DFT results

Crystal	Symmetry	Theory	Shear modulus (Hill average) [GPa]	Young's modulus (Hill average) [GPa]	Elastic constant C11 [GPa]	Elastic constant C12 [GPa]	Elastic constant C13 [GPa]	Elastic constant C33 [GPa]
MgZnSi2O6	R3	MACE-MPA-0+D3(BJ) (machine-learned potential)	99.43	255.3	415.3	151.0	87.03	320.8